Computed values

Compound & Case & Theory & Remark & log10 of the rate constant from the adsorbed state in s⁻¹ at 250 °C \\
\hline
methylated amorphous SiO₂ with 2.8 Si-CH₃/nm² and 1.4 OH/nm² (model of SiOCH) & reaction O-H* + Ru(chd)(CO)3 → O-Ru(CO)3(chd·H)* (Ru(chd)(CO)3 = tricarbonyl(1,3-cyclohexadiene)ruthenium) at a full inhibitor layer of butylphosphonic acid (bound by BuPO3H2 + OH* → PC4H10O3* + H2O; 0.7 per nm²), at a gas pressure of 10 Pa, in a 1.45 nm² simulation cell & transition-state theory on HSE06-D3(BJ)//r2SCAN+rVV10 & not checked against measurements; a higher saddle may lie on the way; an unconfirmed saddle; one patch of a glass that a learned potential made; the slab may have a lower form; with estimated vibrations & -19.7 \\